First-principles data

Ti2Ga3 on a c-BN(110) substrate / DFT (r2SCAN) / interface energy 3.63 J m⁻²
film of monoclinic MoO2(100) on orthorhombic ScAlN2(100) [wurtzite (11-20)] / r2SCAN+rVV10 (remark: this method failed a lab check: work of separation) / work of separation W_sep 2.96 J m⁻²
film of cubic CaF2(110) on cubic Al(110) / r2SCAN+rVV10 (remark: this method missed its lab check) / film electronic permittivity (out-of-plane) 2.21
MoS2/HfSe2 heterobilayer / r2SCAN+rVV10 with HSE06 band edges / barrier height for electrons going from HfSe2 to MoS2 0.578 eV
Cr(110)/antimonene monolayer contact / r2SCAN+rVV10 / work per unit area to rigidly separate the interface 1.798 J m⁻² / height of the monolayer above the substrate surface 2.392 Å / contact work function 4.954 eV / vacuum level shift on adding the 2D layer -0.611 eV
film of monoclinic TaAs2(10-1) on orthorhombic WP2(021) / r2SCAN+rVV10 / work of separation W_sep 1.04 J m⁻² / shortest nearest-neighbour distance across the interface 2.26 Å / contact potential difference Φ(TaAs2) − Φ(WP2) -0.40 eV
film of cubic MgAg(111) on orthorhombic SiB3(110) / r2SCAN+rVV10 / shortest nearest-neighbour distance across the interface 2.29 Å / interface dipole Δ -0.56 eV
Lu2O3/In2AsP / DFT (r2SCAN) (remark: a learned potential made the glass; this method failed its lab check) / density of the dielectric 9.266 g/cc / high-frequency dielectric constant of the insulator 3.665
NbGa3 on a Ge(111) substrate / DFT (r2SCAN) / interface energy 1.05 J m⁻²
Al substituting for Si at the Ti5Si3(10-11)/Si(001) interface, 1.69×10¹⁴ per cm² / hybrid DFT (HSE06) (remark: another sort of site lies lower; a nearly equal site gives another shift; the contact is strongly strained; an idealized interface; the same calculation in r2SCAN failed its lab check) / ΔE vs. main interface site (Si site, Si interior) 1.49 eV / site energy when replacing a host atom in the third silicon atomic layer, with the main interface site taken as zero 0.00 eV / solute energy relative to the main interface site (Si site, second atomic layer on the Si side) 0.09 eV / relative energy (Si site in bulk-like Ti5Si3 vs. main interface site) 1.87 eV
In0.0625Al0.5Ga0.4375N/Al0.25Ga0.75N, (0001) orientation, at the in-plane lattice constant of GaN / HSE06 with spin–orbit coupling (remark: this method failed a lab check: barrier for holes) / barrier height for holes going from In0.0625Al0.5Ga0.4375N to Al0.25Ga0.75N -0.032 eV
Pd(111) coating on C(001) (diamond type) / r2SCAN+rVV10 with HSE06 band edges / n-SBH 4.34 eV